DFT results

Compound, Space group, Theory, Remark, Elastic constant C11 [GPa], Elastic constant C12 [GPa], Elastic constant C13 [GPa], Elastic constant C33 [GPa], Elastic constant C44 [GPa], Elastic constant C66 [GPa], experiment
cubic Rb, "Im-3m, no. 229", optB88-vdW, from a calculation that gave no moduli, 3.5, 3.1, 3.1, 3.5, 2.1, 2.1, "C11 = 2.96 GPa (single crystal, 298 K), C12 = 2.5 GPa (bcc, 298 K), C44 = 1.71 GPa (cubic, single crystal, 170 K)"